PbMg₂SiAs₄ (I4̄, No. 82); PBEsol; formation energy -0.19 eV/atom
Al₃RhIr₂Mg₃ (P6̄2m, No. 189); SG4; formation energy -0.51 eV/atom
Nb6IrSn (Pm-3); r2SCAN; formation energy -0.31 eV/atom
Na2InGaTe4 (I-4); r2SCAN+D3(BJ) (remark: doubtful: it includes the strain energy of another functional's geometry); formation energy -0.71 eV/atom
IrCaKH₆ (F4̄3m, No. 216); MACE-MPA-0 (machine-learned potential); formation energy -0.56 eV/atom
LuNa₃Br₆ (R3, No. 146); HSE06; formation energy -1.90 eV/atom
InNiAu₂ (I4/mmm, No. 139); optB88-vdW; formation energy -0.04 eV/atom
Zr3N4 (C2/m); r2SCAN (remark: doubtful: two programs disagree under PBEsol); formation energy -1.85 eV/atom
RhK₂O₂F (P3̄m1, No. 164); SCAN+rVV10; formation energy -1.89 eV/atom
Ag2HgGeS3Te (Cm); HSE06; formation energy -0.25 eV/atom
ordered YTe₁.₂₅Se₀.₇₅ (Fmm2, No. 42); HSE06; formation energy -1.47 eV/atom
PtSnS₃Se (C2/m, No. 12); r2SCAN; formation energy -0.50 eV/atom